With r2SCAN+rVV10, we obtain for tetragonal NbSr<sub>2</sub>AlO<sub>6</sub> in I4/mmm (P4/mmm atomic arrangement with 100% mixed pairs) (remark: doubtful: it includes the strain energy of another functional's geometry) an energy relative to the P4/mmm order with 33% unlike pairs of -63.96 meV/atom.